formula, case, method, remark, "one third of the trace of the 29Si hyperfine tensor A, atom with the most spin, charge state -1 [MHz]"
C vacancy near the interface of SiO2 on 4H-SiC(1-100), "interface 1, 5.6 Å deep in SiC (4H polytype), site with Si coordination number 4", HSE, one site in one model; this method missed its lab check, -342.3